DFT results

formula	symmetry	theory	result
orthorhombic InSc3O2(011) surface	Pmmn	r²SCAN+rVV10	WF 3.72 eV
rhombohedral Pb4GeTe5	R-3m	optB86b-vdW	net spin moment 0.00 Bohr magnetons per atom
Ti4GeSi7	P-1	DFT-r2SCAN	theoretical density 4.42 g cm⁻³; energy above the convex hull of competing phases 21 meV per atom; cohesive energy 5.13 eV/atom; DOS(E_F) 0.23 per eV per atom
Ge2Te3	P-31c	DFT-r2SCAN	theoretical density 4.85 g cm⁻³; energy above the convex hull of competing phases 5 meV per atom; cohesive energy 2.97 eV/atom
hexagonal Bi3Th5	P63/mcm	r²SCAN+rVV10	E_form -0.52 eV/atom
cubic AuRu16Si15	Fm-3m	DFT-r2SCAN	theoretical density 9.22 g cm⁻³; energy above the convex hull of competing phases 60 meV per atom; cohesive energy 6.00 eV/atom; DOS(E_F) 0.22 per eV per atom
tetragonal AlAu4Cu5(111) surface	P4/m	DFT-r2SCAN	surface energy per unit area 1.33 J/m²
trigonal Zr6CN2(0001) surface	P-31m	DFT-r2SCAN	E_ads(H) from r2SCAN -1.44 eV
cubic PbPdY	F-43m	DFT-r2SCAN	volume per atom 25.0 Å³/atom
tetragonal Ga8Cu4Pr	I4/mmm	DFT-r2SCAN	K_0 97 GPa
rhombohedral Ta15PtAg16O48	R-3	DFT-HSE06	theoretical E_g 0.33 eV
cubic praseodymium dititanate (Pr2Ti2O7)	Fd-3m	DFT-HSE06	volume per atom 12.6 Å³/atom
orthorhombic TaK3Te2Se2	Pnma	r²SCAN+rVV10	K_0 16 GPa
Nb5In	C2/m	DFT-r2SCAN	K_0 161 GPa
rhombohedral InZnAsTe	R3m	DFT-HSE06	theoretical min. direct gap 1.01 eV; theoretical fundamental gap including spin–orbit effects 0.80 eV
monoclinic Al2Nb3ZrC2	Cm	DFT-r2SCAN	theoretical density 6.15 g cm⁻³; energy above the convex hull of competing phases 10 meV per atom; cohesive energy 6.58 eV/atom; DOS(E_F) 0.32 per eV per atom